crystal	symmetry	theory	vibrational free energy (50 K) [meV/atom]	vibrational free energy (100 K) [meV/atom]	vibrational free energy (200 K) [meV/atom]	vibrational free energy (298 K) [meV/atom]	vibrational free energy (600 K) [meV/atom]	vibrational free energy (1000 K) [meV/atom]
rhombohedral Pu(BH$_4$)$_2$	#166	r²SCAN	195	194	188	178	128	24